Computed values

crystal & symmetry & system & theory & result \\
\hline
Mg2Cd2Zn3O7 & R3m & - & SevenNet-0 (machine-learned potential) & shear modulus (Hill average) 30.98 GPa; Young's modulus (Hill average) 84.97 GPa; elastic constant C11 158.9 GPa; elastic constant C12 80.31 GPa; elastic constant C13 78.33 GPa; elastic constant C33 206.9 GPa \\
In2PSb & P-4m2 & - & DFT (PBE) & shear modulus (Hill average) 23.62 GPa; Young's modulus (Hill average) 60.45 GPa; elastic constant C11 82.41 GPa; elastic constant C12 19.98 GPa; elastic constant C13 34.80 GPa; elastic constant C33 68.01 GPa \\
Zr2Ge2PI & P4mm & - & PET-MAD-S 1.6 (machine-learned potential) & shear modulus (Hill average) 37.55 GPa; Young's modulus (Hill average) 88.52 GPa; elastic constant C11 179.0 GPa; elastic constant C12 52.25 GPa; elastic constant C13 19.82 GPa; elastic constant C33 29.20 GPa \\
CdZn$_{3}$S$_{4}$ & P$\bar{4}$3m, cubic & - & MACE-MPA-0+D3(BJ) (machine-learned potential) & shear modulus (Hill average) 24.80 GPa; Young's modulus (Hill average) 66.80 GPa; elastic constant C11 89.60 GPa; elastic constant C12 64.14 GPa; elastic constant C44 38.68 GPa \\
TlScTe$_{2}$ & R$\bar{3}$m, rhombohedral & - & DFT (PBE) & shear modulus (Hill average) 20.04 GPa; Young's modulus (Hill average) 49.99 GPa; elastic constant C11 59.38 GPa; elastic constant C12 17.07 GPa; elastic constant C13 22.03 GPa; elastic constant C33 55.67 GPa \\
Li$_{2}$TaSbO$_{6}$ & R3, rhombohedral & - & MACE-MPA-0 (machine-learned potential) & shear modulus (Hill average) 92.89 GPa; Young's modulus (Hill average) 222.7 GPa; elastic constant C11 227.4 GPa; elastic constant C12 39.40 GPa; elastic constant C13 83.07 GPa; elastic constant C33 253.6 GPa \\
Al2AsP & P3m1 & - & PET-OMat-S (machine-learned potential) & shear modulus (Hill average) 43.30 GPa; Young's modulus (Hill average) 108.9 GPa; elastic constant C11 138.5 GPa; elastic constant C12 51.04 GPa; elastic constant C13 34.74 GPa; elastic constant C33 154.3 GPa \\
InAl3B2N6 & P3m1 & - & PET-MAD-S 1.6 (machine-learned potential) & shear modulus (Hill average) 53.70 GPa; Young's modulus (Hill average) 148.4 GPa; elastic constant C11 251.1 GPa; elastic constant C12 224.0 GPa; elastic constant C13 98.02 GPa; elastic constant C33 571.6 GPa \\
Ca$_{2}$ZnP$_{2}$ & I4/mmm, tetragonal & - & PET-OMAD-S (machine-learned potential) & shear modulus (Hill average) 16.39 GPa; Young's modulus (Hill average) 43.57 GPa; elastic constant C11 82.91 GPa; elastic constant C12 32.75 GPa; elastic constant C13 11.01 GPa; elastic constant C33 107.0 GPa \\
PbGe & F$\bar{4}$3m, cubic & on the lattice of SnGe & MACE-MPA-0 (machine-learned potential) & shear modulus (Hill average) 14.53 GPa; Young's modulus (Hill average) 41.19 GPa; elastic constant C11 93.16 GPa; elastic constant C12 78.78 GPa; elastic constant C44 23.18 GPa; Poisson's ratio (Hill average) 0.418 \\
titanium orthosilicate (TiSiO$_{4}$) & P2, monoclinic & - & SevenNet-l3i5 (machine-learned potential) & shear modulus (Hill average) 18.46 GPa; Young's modulus (Hill average) 50.21 GPa \\
Zn$_{2}$HgS$_{2}$Se & Cm, monoclinic & - & DFT (r2SCAN) & shear modulus (Hill average) 25.96 GPa; Young's modulus (Hill average) 68.98 GPa; Poisson's ratio (Hill average) 0.329; longitudinal speed of sound in a polycrystal 4.178 km/s; transverse speed of sound in a polycrystal 2.110 km/s \\